formula	symmetry	case	method	density of states N(E) averaged over approximately EF ± 0.4 eV [states/eV per atom]
CoPtNi3Al3	P4mm	neutral Co vacancy, 32-atom cell	HSE	0.366